Simulation summary

crystal & system & method & remark & O 1s core-level binding energy shift relative to the O average in the defect-free film [eV] \\
\hline
a-InGaZnO4 at a low density of 5.24 g/cm³ & O atom (neighbours Zn at 1.94 Å (which has 4 O), Zn at 1.96 Å (4 O), In at 2.00 Å (4 O); 3.72 Å from the defect) at an O vacancy (charge 0; the missing O was bonded to 1 In, 1 Ga and 1 Zn; nearest metals Zn at 1.7 Å, In at 1.7 Å, Ga at 2.8 Å, In at 3.1 Å and Ga at 3.3 Å) & r²SCAN ΔSCF & not checked against measurements; a learned potential made the glass & -0.70 \\